First-principles data

At the r2SCAN level, Pd₂PtRh (P4/mmm, #123) shows a mean Rh spin moment together with the spin it induces in its surroundings of 1.26 μB, a mean Pd spin moment together with the spin it induces in its surroundings of 0.42 μB and a mean Pt spin moment together with the spin it induces in its surroundings of 0.25 μB.

At the r2SCAN+U level, F₆InMoPb (P3̄1c, #163) shows a mean Mo spin moment together with the spin it induces in its surroundings of 3 μB.

At the r2SCAN level, FeHfZr (C2/m, #12) (remark: With all its spins parallel, the crystal lies 8.3 meV per spin above this order in r2SCAN, which is far less than in the model. So its spins don't follow the model, and none of these values can be relied on) shows a mean Fe spin moment together with the spin it induces in its surroundings of 0.90 μB.

According to r2SCAN+rVV10, AgCl₈Rb₃Tl₃ (C2/m, #12) has a mean Ag spin moment together with the spin it induces in its surroundings of 1 μB.